Computed values

r²SCAN+rVV10 with HSE06 band edges gives a silicon atom occupying an aluminum lattice site in tetragonal AgZn2AlTe4 in I-42m, No. 121 (growth conditions most conducive to defect formation) (remark: further charges may be stable) a formation energy with Fermi level at valence band top (charge +1) of -0.28 eV, a formation energy with Fermi level at valence band top (charge 0) of 1.25 eV, a formation energy with Fermi level at valence band top (charge -1) of 2.75 eV, a formation energy with Fermi level at valence band top (charge -2) of 5.30 eV and a formation energy with Fermi level at valence band top (charge -3) of 7.86 eV.
r²SCAN+rVV10 with HSE06 band edges gives the germanium vacancy in cubic perovskite cesium germanium tribromide (reservoirs: phases into which the host would decompose) (remark: By its imaginary polar vibration the perfect crystal would distort at 0 K, and these numbers are for the undistorted form; Its formation energy is below zero at every Fermi level, so either the crystal takes up this defect in bulk, or a competing phase that would limit it isn't listed) a formation energy with Fermi level at valence band top (charge 0) of -0.78 eV, a formation energy with Fermi level at valence band top (charge -1) of -0.78 eV and a formation energy with Fermi level at valence band top (charge -2) of -0.78 eV.
DD-RSH-CAM gives an indium atom occupying a cadmium lattice site in monoclinic Cu2CdGeTeSe3 in Cm, No. 8 (remark: further charges may be stable) a transition level above valence band (+1/0) of 1.06 eV and a transition level below conduction band (+1/0) of 0.00 eV.
hybrid DFT (HSE06) predicts that the (100) face of orthorhombic Ba2YInSe5 in Cmc21, No. 36 (outermost layer a half-occupied layer of Ba2YInSe5, subsurface Ba2YInSe5, from the bulk band edges) has an electron affinity of 3.2 eV.
r²SCAN+rVV10 predicts that the (010) face of monoclinic Hg2CdS3 in Cc, No. 9 (outermost layer Hg2S2, subsurface HgCdS2, from the bulk band edges) has an electron affinity of 5.7 eV.
r²SCAN+rVV10 predicts that orthorhombic GaSnON in Pca21, No. 29 has an energy of formation of -1.0 eV per atom.
DFT (r2SCAN) predicts that monoclinic Zr4N3 in C2/m, No. 12 has a nearest neighbours (Zr–N) of 2.23 Å.
DFT (r2SCAN) gives the (11-20) face of hexagonal HfMoP in P-62m, No. 189 (outermost layer a half-occupied layer of Mo, subsurface Mo) a work function of 4.2 eV.